Simulation summary

crystal  space group  functional  maximum local magnetic moment [μB]  magnetization [T]  absolute spin polarisation at the Fermi level [%]  E(lowest non-FM order) − E(FM) [meV per magnetic atom]
NbPdP8  P-31c, no. 163  r2SCAN meta-GGA  0.43  0.05  9  16
NiBe9  R3m, no. 160  r2SCAN meta-GGA  0.29  0.00  0.0  -1